Q: What does r²SCAN give for Nb-site Na (NaNb) in fergusonite LuNbO4 (space group C2/c) (1/4 substitution)?
A: The cell spin magnetic moment is 4 Bohr magnetons and the largest atomic spin magnetic moment is 0.796 Bohr magnetons.

Task: estimate the PBEsol result for the (110) surface of YScInAl (space group F-43m) (7.5 Å film).
Answer: workfunction 3.86 eV

Task: estimate the HSE06 result for a neutral O vacancy in Mn7CdO12 (space group Im-3) (40-atom cell).
Answer: DOS within ~0.4 eV of E_F 0.062 states/eV per atom, spin polarization near the Fermi level 99.53 %, cell spin magnetic moment 56 Bohr magnetons and largest atomic spin magnetic moment 4.067 Bohr magnetons

Q: What does PBEsol give for N-site As (AsN) (site 3 of 3) in monoclinic Ga4N3P (space group Pm) (1/12 substitution)?
A: The substitution energy is 1.25 eV.

Measurements on SiO2 (amorphous, fused silica) find a band gap of 9.0 eV (298 K).
Task: estimate the optB88-vdW result for SiO2 (space group P1).
Answer: calculated widest DOS gap near the Fermi level E_F 5.588 eV and calculated energy separation between the highest filled and lowest empty states 5.588 eV

Q: What does LDA give for Pb substituting for Si (4-fold site) in CaNiSi2 (space group C2/c) (1 in 16) (remark: doubtful: it includes the strain energy of another functional's geometry)?
A: The substitution energy is 1.75 eV.

Task: estimate the LDA result for Cl substituting for Se (site 2 of 2) in In5Se6 (space group C2/m) (5.56% Cl).
Answer: DOS within ~0.4 eV of E_F 0.249 states/eV per atom

Task: estimate the PBEsol result for a neutral S antisite on the Se site (SSe) (site 2 of 2) in orthorhombic S4Se3TeZn8 (space group Pmm2) (vs. pure elements, 32 atoms/cell).
Answer: defect formation enthalpy ΔH_f -0.30 eV

Task: estimate the HSE12s result for the (11-20) surface of Mg6Pd2Cu (space group P-3m1) (9.1 Å film).
Answer: workfunction 3.87 eV

Q: What does LDA give for a (001)-oriented surface of tetragonal CIn2Ti4 (space group I41/amd) (6.4 Å slab)?
A: The workfunction is 4.08 eV.

Q: What does LDA give for Se-site P (PSe) in tetragonal AlNaSe2 (space group I-42d) (1/16 substitution)?
A: The cell spin magnetic moment is 1 Bohr magnetons and the largest atomic spin magnetic moment is 0.305 Bohr magnetons.

Q: What does HLE17 give for orthorhombic B2NP (space group Pmc21)?
A: The hole effective mass (harmonic mean over directions) is 0.406 mₑ.